DFT results

At the DFT (r2SCAN) level, SrNiSi$_{3}$ in I4mm shows a shear elastic modulus of 63 GPa and a modulus of elasticity of 155 GPa.
At the DFT (r2SCAN) level, AlWO$_{4}$ in C2/m shows a shear elastic modulus of 154 GPa and a modulus of elasticity of 387 GPa.
According to DFT (r2SCAN), Sr$_{2}$Cu$_{2}$ZnO$_{2}$S$_{2}$ in I4/mmm has a shear elastic modulus of 48 GPa and a modulus of elasticity of 122 GPa.
In experiments on LiCl (NaCl structure, Fm-3m), the Young's modulus is 47.97 GPa (polycrystal, 298 K, Voigt-Reuss-Hill average of single-crystal constants, from single-crystal elastic constants). In experiments on LiCl (rock salt, Fm-3m), the shear modulus is 20.04 GPa (300 K, Hill average of single-crystal constants, ultrasonic pulse). According to r2SCAN+rVV10, lithium chloride (LiCl) in P6$_{3}$mc has a shear elastic modulus of 9 GPa and a modulus of elasticity of 24 GPa.
According to DFT (r2SCAN), Ca$_{7}$AgPt$_{24}$O$_{48}$ in Cmmm has a shear elastic modulus of 71 GPa and a modulus of elasticity of 192 GPa.
At the r2SCAN+U+rVV10 level, Hg$_{2}$NiTeO$_{6}$ in R$\bar{3}$ shows a shear elastic modulus of 66 GPa and a modulus of elasticity of 175 GPa.
According to DFT (r2SCAN), BaZn(CO$_{3}$)$_{2}$ in R$\bar{3}$ has a shear elastic modulus of 27 GPa and a modulus of elasticity of 72 GPa.
According to DFT (r2SCAN), Y$_{2}$AuGa$_{3}$ in P3m1 has a shear elastic modulus of 53 GPa and a modulus of elasticity of 133 GPa.